Computed values

At the PBEsol level, a sheet of HfSSe shows an IP of 5.69 eV.
At the PBE level, Zr3Si3N8 (P-6, No. 174) ((0001) biaxial strain, ε∥ = +1.6%, ε⊥ = 0) shows a strain-induced change in total energy of 6.669 meV atom⁻¹ and an average in-plane normal stress (+ tensile, − compressive) of 5.333 GPa.
According to optB88-vdW, TiTaO4 (Cmmm, No. 65) has a computed electronic band gap of 0.00 eV.
According to PBEsol, InGaAlP3 (Cm, No. 8) has a reciprocal of the direction-averaged inverse hole effective mass of 0.243 mₑ.